Formula  Method  Remark  Hole mass (harmonic mean over directions) [m_e]
beta-BaHfP$_{2}$O$_{8}$  AM05  doubtful  2.490